Calculated properties

hydroxylated hexagonal La2O3(0001) (10.0 OH/nm²), Cl atom (in AlClHO; bonded to Al; accepting an H bond from O) of the adsorbed product of the step O-AlMeCl* + H2O → O-AlCl(OH)* + CH4 (earlier: AlMe2Cl monomer binds at O-H and loses Me as CH4), areal coverage of 0.83 per square nanometer by PBEsol ΔSCF on r²SCAN+rVV10 geometries (remark: not checked against measurements; one of several forms of this termination; the surface is metastable, as it has a lower form; the product may have lower forms; a little less sure, as it converged slowly) => core-level Cl 2p3/2 binding-energy shift relative to Cl bonded to Al in gaseous AlMe2Cl -2.39 eV
N vacancy with added O near the interface of Si3N4 on the polar faces of GaN, 1.5 Å into amorphous Si3N4 from interface 1 (Ga face, (0001), of GaN) by hybrid DFT (HSE06) (remark: one site in one model; shallow levels aren't counted; the defect moves or rebonds away from this site) => equilibrium trap charge state with the Fermi level at Ev of GaN 1 e, charge state with the lowest formation energy for EF at the CBM of GaN -1 e
4H-SiC(000-1) with every top-layer C atom bearing a single H, etch step (*Si)3CH + I(g) → (*Si)3C• + HI(g) (I• taking H), 0.98 nm² surface cell by rev-vdW-DF2//r²SCAN+rVV10 (remark: r2SCAN+rVV10 missed its lab check on barriers; no saddle was found; on the hexagonally stacked one of this polytype's two terraces; semilocal DFT tends to lower or remove radicals' barriers; the gas has taken charge in one state, which semilocal DFT tends to put too low) => intrinsic activation energy (relative to the adsorbed reactant) 1.77 eV
bare β-Si3N4(0001), O atom (bonded to C and Si, and to Si of the surface; O-C 1.45 Å, O-Si 1.99 Å, O-surface Si 1.65 Å) of intact adsorbed Si(OEt)4, coverage 0.67 per nm² by r²SCAN+rVV10 (remark: the surface is metastable, as it has a lower form; partly dissociated, with a bond stretched by over 18%) => vertical distance above the highest heavy atom of the adsorbate-free surface 1.2 Å
gaseous CrOCl3, name: trichlorooxochromium by G0W0@ωB97X-D3(BJ)//ωB97X-D3(BJ) (remark: not checked against measurements) => binding energy of occupied level 13 counted down from the HOMO, degenerate levels counted once 15.5 eV, binding energy of occupied level 14 counted down from the HOMO, degenerate levels counted once 15.7 eV, binding energy of occupied level 15 counted down from the HOMO, degenerate levels counted once 25.3 eV, binding energy of occupied level 16 counted down from the HOMO, degenerate levels counted once 25.7 eV, binding energy of occupied level 17 counted down from the HOMO, degenerate levels counted once 30.3 eV
amorphous InGaZnO4 with 6.9 OH per nm², O atom (in C4H11O3Si; bonded to H and Si; accepting an H bond from O, donating an H bond to O) of the adsorbed product of the step O-Si(OEt)3* + H2O → O-Si(OH)(OEt)2* + EtOH (earlier: Si(OEt)4 binds at O-H and loses OEt as EtOH), coverage 0.86 per nm² by HSE06 ΔSCF on r²SCAN+rVV10 geometries (remark: not checked against measurements; one small patch, and a learned potential made the glass; the surface is metastable, as it has a lower form; the product may have lower forms) => O 1s core-level shift with respect to O bound to 2 H atoms in gaseous H2O -3.57 eV
aqueous conversion of [Ti(C2H5NO2)(OH)(H2O)4]²⁺ (octahedral, doublet, ligand bound by 1 carboxyl O, protonated at amine N) to [Ti(C2H4NO2)(H2O)4]²⁺ (octahedral, doublet, ligand bound by 1 amine N and 1 carboxyl O), balanced by liquid water; ligand, in any protonation state: glycinate by r²SCAN-D4/SMD//B3LYP-D4 with no outer waters (remark: not checked against measurements) => standard Gibbs energy difference (products − reactants) at 25 °C 25.8 kJ mol⁻¹
Ge (space group Fd-3m), ordered alloy with Bi on 1 of 16 Ge sites, neutral Ge15Bi cell of symmetry F-43m, in tension along [111], other stresses relaxed by DFT (r2SCAN) (remark: the structure may change to another form before the highest stress) => smallest germanium–germanium separation at maximum stress between atoms that were neighbours at zero strain 2.48 Å, maximum Ge-Ge distance at maximum stress among pairs that are neighbors at zero strain 3.04 Å, d_min(Ge–Bi) at peak stress (neighbor pairs of the unstrained lattice) 2.75 Å, maximum Ge–Bi bond length at peak stress (bonds as defined in the unstrained crystal) 3.09 Å
BN (space group F-43m, cubic), PKA on the B sublattice, single 35.7 eV recoil along [-1 -0.72 0.65] in a 184-atom cell at 0 K, 4-fold N coordination, launched 11° from the vector to a bonded neighbour, initial line of flight passing 0.3 Å from the N atom 1.5 Å ahead by DFT (r2SCAN) (remark: not checked against measurements) => trajectory maximum of E_pot − E_pot(perfect crystal) 26.92 eV
Ta2N (space group P-31m, trigonal), Bi dopant on a N site, energetically preferred site among the inequivalent ones by DFT (r2SCAN) (remark: not checked against measurements) => E_sol(Bi) vs. bulk Bi and N2 12.25 eV
water-induced Sn–O bond scission in aqueous SnF3-OSn(OH)3 (a molecular model of SnO2), hydrolysis in pure water, 3 additional explicit water molecules by PBE0-D3(BJ)/SMD//B3LYP-D4 (remark: this method missed its lab check; the change with temperature is unreliable; the metal has fewer neighbors than in many solids, so may react far more easily than its film; the metal may hold too few waters; ωB97M-V's barriers on metals are below measured ones; forms with a further bridge, which can be much lower, were left out) => log10 of the Eyring rate constant per bond (s⁻¹) in pure water at 80 °C 3.5, log10 of the Eyring rate constant per bond (s⁻¹) in pure water at 160 °C 5.2
the reaction SiH2I2* → SiHI2* + H* on Co/Si-terminated CoSi(100) precovered with 1.9 (EtCp) per nm², 1.56 nm² cell by rev-vdW-DF2 (remark: this method missed its lab check on clean surfaces' barriers; it may split as it lands) => reaction barrier measured from the adsorbed reactant 0.22 eV
HCOOH* → HCO* + OH* elementary step on rhodium (111) with 1.9 acac ligands per square nanometre, 1.57 nm² cell, acac: acetylacetonate by harmonic transition-state theory on rev-vdW-DF2 (remark: this method missed its lab check on clean surfaces' barriers) => lg(k_fwd/s⁻¹) at 200 °C 8.4, lg(k_fwd/s⁻¹) at 300 °C 9.1, lg(k_fwd/s⁻¹) at 400 °C 9.5, base-10 logarithm of the per-site reverse rate constant in s⁻¹ at 300 °C and unit coverages 8.8
amorphous In-Ga-Zn oxide (In:Ga:Zn = 10:1:1), O atom (bonded to 4 In; 2.63 Å from the defect) at interstitial H (charge +1; as a hydroxyl; nearest metals In at 2.8 Å, In at 2.9 Å, In at 2.9 Å, In at 3.0 Å and In at 3.0 Å) by DFT (r2SCAN) (remark: not checked against measurements; a learned potential made the glass; includes a lasting rearrangement of the glass; without the cell's charged background, about 0.2 eV higher per unit of positive charge; with the core hole its sign may differ) => initial-state contribution to the O 1s binding energy shift from the average over O atoms in the defect-free film 0.05 eV, initial-state O 1s core-level binding energy shift relative to the same atom in the defect-free structure -0.47 eV
amorphous oxide of In and Ga in the atomic ratio 1:5, O atom (bonded to 1 In and 2 Ga; 2.15 Å from the defect) at an O vacancy (charge 0; the missing O was bonded to 1 In and 2 Ga; nearest metals Ga at 1.3 Å, Ga at 1.4 Å, In at 2.6 Å, Ga at 3.3 Å and In at 3.7 Å) by LAK on r²SCAN geometries (remark: such values missed their lab check; a learned potential made the glass) => ¹⁷O quadrupole coupling constant (C_Q) 5.55 MHz
slab of Pca2_1 Hf0.5Zr0.5O2(111) in contact on both sides with the (111) surface of short-circuited platinum electrodes, 6 cation planes thick, ordered alloy, fcc Pt strained to fit the film, abrupt single-domain model, polarization counted from cubic fluorite, with Ta in place of all the outermost cations and 1/2 O added for each outermost cation at its top interface by PBEsol with a finer k-mesh on r²SCAN+rVV10 geometries (remark: not checked against measurements; an electrode reconstructed) => areal energy difference ΔE/A (polarised up minus polarised down) -0.01 J/m2
hydroxylated α-Al2O3(0001) surface (15.3 bridging OH nm⁻²), reaction O-AlMe(OiPr)* + H2O2 → O-Al(OMe)(OiPr)* + H2O (oxidant's insertion; following O-H* + AlMe2(OiPr) → O-AlMe(OiPr)* + CH4; the grafted Al is bonded to one O and one OH of the surface), 1.37 nm² surface cell by transition-state theory on HSE06-D3(BJ)//r²SCAN+rVV10 (remark: not checked against measurements) => log10 of the rate coefficient in s⁻¹ for crossing the barrier out of the adsorbed state at 400 °C 5.3
the aqueous equilibrium [Fe(H2O)6]³⁺ + C6H6NO6³⁻ ⇌ [Fe(C6H6NO6)(H2O)2] + 4 H2O, ligand, in any protonation state: nitrilotriacetate by PBE0-D3(BJ)/SMD//B3LYP-D4 with 12 explicit outer waters (remark: the same calculation in ωB97M-V/SMD missed its lab check; the method's mean absolute error on like measurements is 3.3 log units) => log10 of the complex formation constant at 25 °C 27.3
IrH(PF3)4(a) → Ir(PF3)4(a) + H(a) on the Ir(111) surface with a preadsorbed nitrogen density of 3.7 atoms/nm², surface cell area 1.61 nm² by optB88-vdW//rev-vdW-DF2 (remark: the same calculation in rev-vdW-DF2 missed its lab check on clean surfaces' barriers; the barrier may be too low, as DFT didn't follow the whole path; any barrier to entering the layer is left out) => TS energy vs. gas-phase reactant -0.42 eV
hexagonal GaN, complex formed by a Sn dopant on a Ga site and a Fe dopant on a Ga site, charge 0, spin 2, about Cs symmetry, nucleus: Ga with 4 N at 1.90 to 1.97 Å, 3.2 Å from the atom with the most spin, mean of 2 alike by PBEsol on HSE06 geometries => CQ(⁶⁹Ga) -10.8 MHz, spin-up minus spin-down electron count in the atom's Voronoi cell 0.011 electrons
bare wurtzite ZnO(10-10), C atom (in C2H6N; bonded to 3 H and N; one of 2 alike) of the adsorbed product of the step Sn(NMe2)4 → Sn(NMe2)3* + NMe2*, coverage 0.75 per nm² by HSE06 ΔSCF on r²SCAN+rVV10 geometries (remark: its lab check passed, but had no case like this; the product may have lower forms) => C 1s BE (vs. E_vac of the adsorbate-free surface, one-point calibration to experiment) 290.12 eV
a Si dangling bond (backed by three O) near the interface of SiO2 on Si(001) (model 4), 3.3 Å into the amorphous SiO2 from interface 1, total charge 0, reaction: Si• + HF → Si-F + H by r²SCAN + transition-state theory with a kT/h prefactor (remark: one path at one site in one model; the released atom ends up bonded, not free; the reactants have a lower arrangement; not checked against measurements) => common logarithm of the forward rate coefficient in s⁻¹, with zero-point correction, at 125 °C 6.4, common logarithm of the forward rate coefficient in s⁻¹, with zero-point correction, at 400 °C 9.3
aqueous cleavage of the Si-Si bond of SiH(OSiH3)(SiH3)-SiH3 (a cluster model of silicon's native oxide) by acid hydrolysis with H3O⁺, direct mechanism with no adduct intermediate, 3 additional explicit waters, etchant concentration 1 mol/L by LC-ωPBE-D3(BJ)/SMD//B3LYP-D4 (remark: this method missed its lab check; the change with temperature is unreliable; probably too high, as the hydronium must stay beside the bond) => per-bond log10 TST rate (rate in s⁻¹) for 1 M etchant at T = 80 °C -14.4, per-bond log10 TST rate (rate in s⁻¹) for 1 M etchant at T = 160 °C -11.3
zinc-blende GaAs (space group F-43m), B on Ga's site next to interstitial H, charge 0, spin 1/2, about C3v symmetry, nucleus: B with 1 H at 1.23 Å and 3 As at 2.12 Å, part of the defect, 3.25 Å from the atom with the most spin by r²SCAN on HSE06 geometries (remark: in a test radical the isotropic part was over 25% off the all-electron value) => isotropic component of the boron-11 hyperfine interaction 112 MHz, dipolar hyperfine coupling T of ¹¹B (A∥ = a_iso + 2T) 12.4 MHz
bare InAs(110), etch step CH3F(g) → CH3 (on 1 As) + F (on 1 In) (CH3F breaking its C-F bond), 1.57 nm² cell by transition-state theory on RPBE//r²SCAN+rVV10 (remark: not checked against measurements) => log₁₀ of the barrier-crossing rate (s⁻¹ per free site) from the gas phase at 25 °C and 1 Torr -13.2, log₁₀ of the barrier-crossing rate (s⁻¹ per free site) from the gas phase at 250 °C and 1 Torr -6.8, log₁₀ of the barrier-crossing rate (s⁻¹ per free site) from the gas phase at 600 °C and 1 Torr -3.1
bulk crystalline MgF2 (space group P42/mnm), etch reaction MgF2(s) + 2 CH3COOH(g) → Mg(CH3COO)2(g) + 2 HF(g) by HSE06-D3(BJ)//r²SCAN+rVV10 (remark: only r2SCAN+rVV10 has a lab check's verdict) => ΔE_rxn per atom removed (overall reaction) 3.29 eV
HfC (space group Fm-3m), Mo migration by the vacancy mechanism, on Hf's site, paired with a vacancy of Hf by DFT (r2SCAN) => net Bader charge of the Mo atom in the transition state 1.45 e, transition-state molybdenum magnetic moment 0 μB, transition-state relaxation volume 5.6 Å^3, shortest Mo–C separation in the transition-state geometry 1.92 Å
GeO2-covered Ge(111), Ge atom (bonded to 3 Ge at 2.48 to 2.50 Å; 0.0 Å from the defect's centre; 0.5 Å into the Ge from the interface) at a Ge dangling bond (backed by three Ge) (charge -1; 0.5 Å into the Ge from the interface) in a stack by PBEsol ΔSCF on HSE06 geometries (remark: atoms' shifts narrowly missed their lab check; one small model of the interface) => Ge 2p core-level shift relative to the mean binding energy inside defect-free Ge -0.99 eV, Ge 2p binding energy shift due to initial-state effects, relative to the line averaged over the germanium interior before the defect is introduced -1.06 eV, screening contribution to the Ge 2p binding-energy shift with respect to the average inside the germanium without the defect 0.07 eV
yttrium aluminum garnet (Y3Al5O12), Pd dopant on an Y site by DD-RSH-CAM (remark: less sure for a partly filled d or f shell; the host's gap may be too wide) => (0/+1) CTL above the VBM 2.27 eV, donor ionization energy (0/+1) 5.81 eV, acceptor ionization energy (-1/0) 2.99 eV, (-1/0) CTL below the CBM 5.09 eV, (-2/-1) CTL above the VBM 5.28 eV, (-2/-1) CTL below the CBM 2.80 eV
Al(CH3)2Cl* → Al(CH3)Cl* + CH3* on Cl-precovered (6.6 nm⁻²) Al/Co-terminated CoAl(110), surface cell area 0.91 nm² by rev-vdW-DF2 (remark: the program warned about an electronic state; the layer rearranges into a higher form than its reference, and a lower one may exist) => length of the breaking Al-C bond in the transition state 2.42 Å, rigid-slab imaginary frequency at the first-order saddle point, given as a positive number 62 cm-1, total net Bader charge of the adsorbed species in the TS geometry -0.03 e, zero-point energy correction to the forward activation energy -0.02 eV
TiN (space group Fm-3m, cubic), freestanding [111]-oriented nanowire, 1.26 nm in diameter,, periodic Ti48N48 cell of 96 atoms, current parallel to the wire, at 300 K by DFT (r2SCAN) (remark: not checked against measurements; magnetic here, unlike the bulk, perhaps spuriously) => ballistic Landauer conductance 5.02 G₀, ballistic conductance per unit cross-sectional area 0.313 ×10¹⁵ S/m², ballistic G/A as a fraction of the bulk value 0.238, (σ/τ)/(σ/τ)_bulk at equal constant τ 0.0794, G↑/(G↑ + G↓) in the ballistic limit (↑ = majority spin) 51 %
amorphous oxide of In and Ga in the atomic ratio 1:2, H atom (neighbours Ga at 1.70 Å (which has 3 O), Ga at 1.79 Å (4 O); nearest O at 2.54 and 2.61 Å) at an O vacancy holding one H (charge +1; as H on metal; the missing O was bonded to 1 In and 3 Ga; nearest metals Ga at 1.9 Å, Ga at 1.9 Å, Ga at 2.4 Å, In at 2.7 Å and Ga at 3.2 Å) by LAK on r²SCAN geometries (remark: such values missed their lab check, which had only other elements; a learned potential made the glass) => ²H quadrupole coupling constant C_Q 0.064 MHz, asymmetry parameter of the nuclear quadrupole interaction 0.28